r2SCAN+rVV10 predicts that Sc₄Te₄Se (C2/m, monoclinic) has an average volume per atom of 26.1 A^3/atom.
DFT-r2SCAN gives Ba₃Y₂Zr₂Si₁₆N₂₈ (Cm, monoclinic) an average volume per atom of 11.9 A^3/atom.
DFT-r2SCAN predicts that Li₄RhH₄ (I4/m, tetragonal) has a heat of formation of -0.46 eV per atom.
r2SCAN+U predicts that Al₃VO₆ (Pc, monoclinic) has a density of 4.23 g/cm³ and a decomposition energy (negative if stable) of 34 meV/atom.
DFT-r2SCAN predicts that Ba₄GeO₃ (Cmcm, orthorhombic) has an average volume per atom of 24.0 A^3/atom.
r2SCANh predicts that ordered Ga₁.₈₇₅Al₀.₁₂₅Sn₀.₈₇₅Si₀.₁₂₅O₅ (Pm, monoclinic) has a calculated bandgap energy of 3.86 eV.
r2SCAN with independent particles and HSE06's gap, at long wavelengths predicts that CsNd₂CuSe₄ (Cmcm, orthorhombic) (gap: HSE06, wavelength: 589, thickness: 500) has a zero-frequency IPA refractive index n(0) of 2.49 and a static birefringence Δn (IPA) of 0.132.
revTPSS gives purple plague (gold dialuminide) (Fm-3m, cubic) a net magnetization of 0.00 μ_B/atom.
r2SCAN+rVV10 gives Sr₆Cd₂As₂S₅ (R-3m, rhombohedral) a modulus of rigidity of 35 GPa and a modulus of elasticity of 86 GPa.
DFT-r2SCAN gives Ag₃Mg₂TaO₆ (C2/m, monoclinic) a density of 7.01 g/cm³, a decomposition energy (negative if stable) of -28 meV/atom and a cohesive energy of the solid of 5.09 eV per atom.
r2SCAN+rVV10 predicts that In31NbSe32 (R3m) has a heat of formation of -0.62 eV per atom.
DFT-r2SCAN gives Dy₄IrAl (F-43m, cubic) a modulus of rigidity of 33 GPa and a modulus of elasticity of 87 GPa.